Calculated properties

| Crystal | Symmetry | Functional | Remark | top zone-centre optical mode [cm^-1] |
|---|---|---|---|---|
| InGaN2 | P3m1 | DFT-PBEsol | without LO-TO splitting | 646 |